Simulation summary

Calculations on Ga substituting for Si (site 5 of 5) in Ti8Si7Ge (P2/m) (1 in 14) with PBEsol yield a substitutional energy of 0.23 eV.

With PBEsol, we obtain for the point defect Sn_Al in rhombohedral MgInAlO4 (R3m, No. 160) (substitution level 1/4) a substitutional energy of 5.16 eV.

With SevenNet-0 (machine-learned potential), we obtain for B substituting for C (site 3 of 4) in VSi3C4 (P3m1) (1 in 16) a substitutional energy of 1.45 eV.

Calculations on Ge substituting for P in CsH2PO4 (P21/m) (1 in 4) with SevenNet-0 (machine-learned potential) yield a substitutional energy of 3.78 eV.

With PET-OMat-S (machine-learned potential), we obtain for the point defect B_N (next to 6 Hf) in rhombohedral HfZrCN (R3m, No. 160) (substitution level 1/8) a substitutional energy of 2.27 eV.

Calculations on the point defect Al_Ge in cubic ordered Sn0.625Ge0.375 (P-43m, No. 215) (substitution level 1/12) with PBEsol (remark: doubtful) yield a substitutional energy of 0.14 eV.

Calculations on Sn substituting for Al in YInScAlO6 (R3) (1 in 4) with PBEsol yield a substitutional energy of 5.22 eV.

With PET-OMat-S (machine-learned potential), we obtain for the point defect In_Si (4-fold site) in rhombohedral CoNiSi4 (R-3m, No. 166) (substitution level 1/16) a substitutional energy of 1.36 eV.

Calculations on the point defect Si_As (site 1 of 4) in monoclinic ordered GaP0.2As0.8 (Cm, No. 8) (substitution level 1/20) with PET-OMat-S (machine-learned potential) yield a substitutional energy of 1.02 eV.

Calculations on the point defect Sn_Ga (14-fold site) in rhombohedral Li2RhPtGa4 (R-3m, No. 166) (+2% biaxial strain in the (0001) plane (cubic {111}), 1 in 16 substituted) with r2SCAN yield a substitutional energy of 0.32 eV.

With PET-OMat-S (machine-learned potential), we obtain for the point defect Si_B in calcite-type gallium borate (substitution level 1/8) a substitutional energy of 1.26 eV.

Calculations on the point defect Te_Cl in tetragonal dilithium tetrachlorozincate (Li2ZnCl4) (I41/amd, No. 141) (substitution level 1/16) with PBE (remark: doubtful: it includes the strain energy of another functional's geometry) yield a substitutional energy of 3.30 eV.

Calculations on the point defect S_As (site 1 of 3) in monoclinic ordered GaP0.5As0.5 (Pm, No. 6) (substitution level 1/6) with LDA (remark: doubtful: it includes the strain energy of another functional's geometry) yield a substitutional energy of 0.10 eV.

With r2SCAN, we obtain for Ge substituting for Sb in Ga2AsSb (P3m1) (1 in 9) a substitutional energy of 0.46 eV.

Calculations on the point defect F_O (3-fold site) in orthorhombic zirconium germanate (ZrGeO4) (F222, No. 22) (ε_biaxial = +1.5%, strain plane (110) in the ordered-cell basis, doping level 1/20) with r2SCAN (remark: doubtful: it includes the strain energy of another functional's geometry) yield a substitutional energy of 0.59 eV.

With PET-OMAD-S (machine-learned potential), we obtain for the point defect Mg_In in rhombohedral TlIn (R-3m, No. 166) (substitution level 1/16) a substitutional energy of -0.08 eV.

With PBEsol, we obtain for the point defect Pb_In in half-Heusler LiInSn (F-43m, No. 216) (substitution level 1/8) (remark: doubtful: it includes the strain energy of another functional's geometry) a substitutional energy of 0.69 eV.

With SevenNet-0+D3(BJ) (machine-learned potential), we obtain for the point defect In_Al (site 4 of 5) in trigonal GaAl5As6 (P3m1, No. 156) (substitution level 1/15) a substitutional energy of 0.54 eV.

Calculations on the point defect Te_S (site 1 of 3) in a sheet of TaSn2S3Se3 (substitution level 1/9) with r2SCAN yield a substitutional energy of 0.79 eV.

Calculations on As substituting for Se in LaCuOSe (P4/nmm) (1 in 8) with AM05 (remark: doubtful: it includes the strain energy of another functional's geometry) yield a substitutional energy of 1.21 eV.

With PBE, we obtain for P substituting for S (site 1 of 4) in Pb5Sn2S4Se3 (C2) (1 in 8) (remark: doubtful: it includes the strain energy of another functional's geometry) a substitutional energy of 1.27 eV.

Calculations on the point defect Cu_Ni in cubic Co3NiSi8 (Pm-3m, No. 221) (substitution level 1/4) with PW91 (remark: doubtful: it includes the strain energy of another functional's geometry) yield a substitutional energy of 1.32 eV.

With LDA, we obtain for the point defect In_Ge in trigonal magnesium germanium nitride (MgGeN2) (P3m1, No. 156) (substitution level 1/9) (remark: doubtful: it includes the strain energy of another functional's geometry) a substitutional energy of 1.22 eV.

With r2SCAN, we obtain for the point defect In_Cr in trigonal Mo3CrN4 (P-3m1, No. 164) (substitution level 1/4) (remark: doubtful) a substitutional energy of 2.08 eV.